First-principles data

When ZnWO$_{4}$ (C2) is calculated with PBEsol, the total energy with respect to the P2/c-ordered phase is 139.8 meV atom⁻¹.
When InNbO$_{4}$ (Cc) is calculated with SevenNet-0 (machine-learned potential), the total energy with respect to the P2/c-ordered phase is 48.04 meV atom⁻¹.